Simulation summary

Formula; Space group; Case; Functional; Remark; DOS near EF (about ±0.4 eV) [states/eV per atom]
hexagonal WC; #187; Fe substitutional on W (Fe_W), 1 in 18; AM05; doubtful: the average over energy may be far from the value at the Fermi level itself, and can even change the other way; 0.176